Computed values

TaBiBa2O6 in R-3, neutral Ta_Ba center, cell size N_atoms = 40 by r2SCAN+D3(BJ)-ATM → total spin moment ms of the cell 1 Bohr magnetons, largest local magnetic moment (spin contribution) 0.083 Bohr magnetons
SrMgPd2Ga in I-4m2 by hybrid DFT (HSE06) → DOS within ~0.2 eV of EF 0.391 states/eV per atom
In2Ca2Sr2N in I41/amd, (110)-oriented surface, 7.3 Å thick film by DFT (PBEsol) → theoretical band gap 0.00 eV
Zr3O in P6322, Co_Zr center, on 1 of 18 sublattice sites by DFT (r2SCAN) → a-axis lattice constant 5.650 angstrom, length of lattice vector c 5.164 angstrom, ⟨dNN⟩ (dopant site, 2-fold coordination) 2.647 angstrom, relative change in volume per atom -0.867 %
ScPd6PbGe in P-6 by DFT (r2SCAN) → shear sound speed (polycrystalline) 1.847 km s⁻¹, Debye temperature from elastic constants 243.3 K
TcRb2Cl6 in Fm-3m, neutral V_Rb center, cell size N_atoms = 36 by DFT (PBEsol) → DOS within ~0.4 eV of EF 0.850 states/eV per atom
GaTlLi2Se4 in I-4 by hybrid DFT (HSE06) → theoretical largest Eg near the Fermi energy 2.205 eV, theoretical E_gap (HOMO-LUMO) 2.205 eV
Sn2Ir2Ba in P4/nmm, (100)-oriented surface, 9.1 Å thick film by optB88-vdW (remark: doubtful: it includes the strain energy of another functional's geometry) → specific surface energy 0.84 J m⁻²
SnGaPd2Sr in P4/nmm, (100)-oriented surface, 4.6 Å thick film by DFT (PBEsol) → specific surface energy 0.86 J m⁻²
GaMnMg14 in P-6m2, neutral Mn_Mg center (next to 2 Ga and 10 Mg), 48 atoms per supercell, pure elements as reference by rMS-RPBEl (remark: doubtful: it includes the strain energy of another functional's geometry) → E_f 0.32 eV
Ni4Ti3Ge2Si2 in Immm by DFT (PBEsol) → ΔHf -0.78 eV/atom
Ga3Ni4Mg in R-3m, (10-10)-oriented surface, 3.6 Å thick film by hybrid DFT (HSE06) (remark: doubtful: it includes the strain energy of another functional's geometry) → specific surface energy 1.58 J m⁻²
A-site-ordered spinel Cr4InCuS8, As_S center (next to 3 Cr and 1 In), on 1 of 16 sublattice sites by DFT (r2SCAN) → a-axis lattice constant 10.12 angstrom, ⟨dNN⟩ (dopant site, 4-fold coordination) 2.484 angstrom, relative change in volume per atom 0.625 %
Ru2FeSc3Si3 in Amm2 by DFT (PBEsol) → reflectance at 589 nm 49.54 %, refractive index at 589 nm 3.934, extinction coefficient k at 589 nm 2.615, refractive index at 193 nm 1.740, extinction coefficient k at 193 nm 2.110
Ir3Mg2Sb in P-3m1 by DFT (r2SCAN) (remark: doubtful: the average over energy may be far from the value at the Fermi level itself, and can even change the other way) → DOS within ~0.2 eV of EF 0.454 states/eV per atom
Pd3As in P1 by DFT (LDA) → DOS within ~0.4 eV of EF 0.443 states/eV per atom